Formula; Space group; Case; experimental value; Theory; Remark; Magnetization M [μB per atom]
ilmenite-type NiMnO₃; R3̄; +3% uniaxial strain along [1-100]; unstrained NiMnO3 (R-3): saturation moment per atom = 0.152 μB (0 K); r²SCAN; not the ground state; 1.00